* HgMg7Te8 [Pm]: r²SCAN formation energy -0.9 eV per atom
* CrWN2 [P-3m1]: SevenNet-l3i5 (machine-learned potential) volume 9 Å³ per atom
* PdFe [Pm-3m]: LDA (remark: not the ground state) formation energy 0.2 eV per atom
* BaSrZrHfO6 [Pmmm], under 2.5 GPa pressure: LDA volume 14 Å³ per atom
* LuInGaAlO6 [Cm], -1.2% uniaxial strain along [010]: PBE electron effective mass 0.29 electron masses
* Mg2Cd2SSeTe2 [Pmm2]: r²SCAN formation energy -1.0 eV per atom
* Sr2GaTaO6 [Fm-3m]: AM05 computed band gap 3.9 eV
* InGaAs2 [P3m1]: HSE06 computed smallest direct gap 0.530 eV; vs expt.: Ga0.5In0.5As (alloy, F-43m): band gap = 0.72 eV (polycrystal, 300 K, direct, n = 5e16 to 2.5e18 cm-3, photoconductivity)